Computed values

Calculations on an O atom (bonded to 1 In, 1 Ga and 1 Zn at 1.81 to 2.08 Å) in amorphous mixed oxide of indium, gallium and zinc in the atomic proportions 3:1:1 (pristine structure from quench run 6) with r2SCAN with semicore states (remark: such values missed their lab check; a learned potential made the glass) yield a quadrupole coupling C_Q of ¹⁷O of 4.56 MHz.
With LAK on r2SCAN geometries, we obtain for an O atom (bonded to 3 In and 1 Ga at 1.91 to 2.25 Å) in amorphous In-Ga-O with In:Ga = 3:1 (pristine structure from quench run 8) (remark: such values missed their lab check; a learned potential made the glass) a quadrupole coupling C_Q of ¹⁷O of -2.34 MHz.
With DFT (r2SCAN), we obtain for an O atom (bonded to 3 Ga; 2.92 Å from the defect) at interstitial H (charge +1; as a hydroxyl; nearest metals Ga at 2.4 Å, Ga at 2.5 Å, Ga at 3.0 Å, Ga at 3.1 Å and Ga at 3.2 Å) in amorphous Ga2O3 (remark: such values missed their lab check; a learned potential made the glass) a quadrupole coupling C_Q of ¹⁷O of 4.33 MHz and a field-gradient asymmetry η of 0.38.
With DFT (r2SCAN), we obtain for an O atom (bonded to 2 In and 2 Zn; 1.60 Å from the defect) at an O vacancy holding two H (charge +2; as one H on metal and a hydroxyl; the missing O was bonded to 3 In and 1 Zn; nearest metals Zn at 1.8 Å, In at 2.2 Å, In at 2.3 Å, In at 2.8 Å and In at 3.0 Å) in amorphous In-Zn oxide (In:Zn = 1:1) (remark: such values missed their lab check; a learned potential made the glass) a quadrupole coupling C_Q of ¹⁷O of 1.88 MHz and a field-gradient asymmetry η of 0.88.